Within DFT (r2SCAN), Be3AlH9 in Cc, monoclinic is found to have an electron density of states mass of 0.62 m_e, an effective density of conduction states at 300 K of 1.2e+19 per cm³, a distance to the next conduction band of 0.71 eV, a hole mass of 2.1 m_e, a hole density of states mass of 3.4 m_e and an effective density of valence states at 300 K of 1.6e+20 per cm³.